{"formula": "TiTaC2", "sg": "I41/amd", "case": "temperature: 1600", "xc": "PET-MAD corrected by r²SCAN, by classical dynamics at 300 K", "linear thermal expansivity at room temperature by molecular dynamics using an interatomic potential corrected by density functional theory [ppm/°C]": 7.7}
{"formula": "monoclinic MgF2", "sg": "P2/m", "case": "temperature: 800", "xc": "PET-MAD corrected by r²SCAN+rVV10, by classical dynamics at 300 K", "linear thermal expansivity at room temperature by molecular dynamics using an interatomic potential corrected by density functional theory [ppm/°C]": 11.6}